First-principles data

Crystal, Space group, Theory, Result
Ba8HfTi7O24, No. 107, r2SCAN, magnetization M 0.00 Bohr magnetons per atom
double perovskite Sr2LuNbO6, -, r2SCAN, optical dielectric constant calculated with r2SCAN 4.32